First-principles data

Compound; Case; Functional; Computed Eg (direct) [eV]
orthorhombic BaZn₂As₂; using the r²SCAN-relaxed structure; G0W0 from HSE06; 1.07